Computed values

GGA-PBEsol predicts that KScTi₂O₆ (space group P4/mmm) has a mean atomic volume of 11 Å^3/atom.
GGA-PBEsol predicts that La3GaN4 (space group Pm-3m) has a mean atomic volume of 17 Å^3/atom.
GGA-PBEsol gives In₄N₂PSb (space group Cm) ((001) biaxial strain, ε = +1%) a mean atomic volume of 22 Å^3/atom.
GGA-PBEsol gives ZrHf₇Si₈ (space group Pmmm) (pressure: 4 GPa) a mean atomic volume of 17 Å^3/atom.
LDA gives Ta₂Nb₄C₃ (space group Cm) a mean atomic volume of 14 Å^3/atom.
GGA-PBE gives GeSi₇C₈ (space group P3m1) a mean atomic volume of 11 Å^3/atom.
GGA-PBEsol predicts that LiAuB₂C₂ (space group P3̄m1) has a mean atomic volume of 10 Å^3/atom.
LDA predicts that Sc₂InN₃ (space group P3̄m1) (uniaxial [0001] strain of -1%) has a mean atomic volume of 11 Å^3/atom.